Simulation summary

When the band of the Si-H stretch of SiH bonded to three Si (2 modes per cell) at the reacting site before the step BH3(g) + H* → BH2* + H2(g) (at a surface Si atom) on H-terminated Si(001)-(2×1) (2.4 nm² surface cell) is calculated with rev-vdW-DF2, the intensity-weighted band center in the harmonic approximation is 2081 cm^-1.
When the band of the C-H stretch of CH3 bonded to Al and Si (one mode per cell) at the reacting site after the step SiMe3(NMe2) → SiMe3* + NMe2* on bare AlN(10-10) (0.9 nm² cell) is calculated with rev-vdW-DF2 (remark: the product may have lower forms), the band position (harmonic approximation) is 2964 cm^-1.
We ran r²SCAN+rVV10 on the band of the antisymmetric W-O stretch of O bonded to three W (the lower in wavenumber of 2 such; 8 modes per cell) on W(110), with half a layer of O in threefold hollows (2×1) (1.1 nm² surface cell) (remark: such values missed their lab check in r2SCAN+rVV10) and found that its intensity-weighted band center in the harmonic approximation is 384 cm^-1.
We ran PBEsol on the band of the O-H stretch of OH bonded to Si (2 modes per cell) at the reacting site before the step O-H* + SiMe2(NMe2)2 → O-SiMe2(NMe2)* + HNMe2 on α-cristobalite SiO2(101) with 4.9 single silanols per nm² (1.6 nm² cell) (remark: such values missed their lab check in r2SCAN+rVV10) and found that its intensity-weighted band center in the harmonic approximation is 3588 cm^-1.
When the band of the torsion of OH bonded to Ge (the lower in wavenumber of 2 such; one mode per cell) at the reacting site after the step O-H* + SiMe3(NMe2) → O-SiMe3* + HNMe2 on Ge(100)-(2×1), with one OH and one H on each dimer, and every OH on the same side of the row (1.3 nm² cell) is calculated with rev-vdW-DF2 (remark: the product may have lower forms), the band position (harmonic approximation) is 429 cm^-1.
We ran PBEsol on the band of the bend of OH bonded to two Hf (the 3rd highest in wavenumber of 4 such; one mode per cell) at the reacting site after the step O-H* + WF6 → O-WF5* + HF on hydroxylated m-HfO2(-111) surface (OH coverage: 2.3 nm⁻² terminal, 2.3 nm⁻² bridging) (1.3 nm² surface cell) (remark: such values missed their lab check in r2SCAN+rVV10; the product may have lower forms; less sure, as it couples to atoms that were held) and found that its band position (harmonic approximation) is 887 cm^-1.
When interstitial H in 3C-SiC in F-43m (3C polytype, charge +1, Cs symmetry, local vibrational mode: the highest of 2, mainly a stretch of C-H) is calculated with RPBE at r²SCAN's lattice, the harmonic wavenumber ν̃ is 2678 cm^-1.
We ran PBEsol on the band of the symmetric Mo-Cl stretch of Cl bonded to Mo (one mode per cell) at the reacting site before the step N-MoCl4* + NH3 → N-MoCl3(NH2)* + HCl (earlier: MoCl5 binds at N-H and loses Cl as HCl; one surface proton had also moved) on NH2/NH-terminated β-Si3N4(0001) (6.0 NH2 nm⁻², 6.0 NH nm⁻²) (1.5 nm² surface cell) (remark: such values missed their lab check in r2SCAN+rVV10; less sure, as it couples to atoms that were held) and found that its band position (harmonic approximation) is 348 cm^-1.